| Formula | Space group | Functional | Result | measured |
|---|---|---|---|---|
| HgZn3S4 | Pmn2_1, No. 31 | r2SCAN | effective electron mass in the c direction 0.17 m0; me*[100] 0.19 m0; electron effective mass along b 0.21 m0 | - |
| BN | P6_3/mmc, No. 194 | GW (G₀W₀@r2SCAN) | theoretical band-gap energy 5.6 eV | band gap 6.4 eV (hexagonal, approximate) |